Simulation summary

compound	space group	case	theory	volume [Å^3/atom]
Pb<sub>3</sub>ZrTi<sub>2</sub>O<sub>9</sub>	Pmm2, No. 25	(100) biaxial strain, ε = -1%	PBEsol	13.1
Hf<sub>4</sub>AgZnAl<sub>6</sub>	C2/m, No. 12	-	PBEsol	16.9
CrAl<sub>4</sub>B<sub>10</sub>	P6/mmm, No. 191	-	PBE	8.4
LiMg	P-6m2, No. 187	-	PBE	21.3
Ga3AlP4	Pmm2	-3% uniaxial strain along [001]	PET-OMat-S (machine-learned potential)	20.6
ScHfRu<sub>2</sub>	P4/mmm, No. 123	-	PBE	16.8
ordered TiSi<sub>0.75</sub>Ge<sub>0.25</sub>	P2/m, No. 10	ε_[001] = -1.6%, uniaxial	PBEsol	14.5
Sr<sub>2</sub>CuCoO<sub>6</sub>	P4/mmm, No. 123	ε_[100] = -2%, uniaxial	SevenNet-0 (machine-learned potential)	11.7